DFT results

a MoSi2-type Au2Al(101) slab (12.4 Å film) was studied in MS0, where its calculated band gap equals 0.00 eV. Experimentally, bulk Au2Al (phase not stated) has a band gap of 0 eV (metallic, no gap).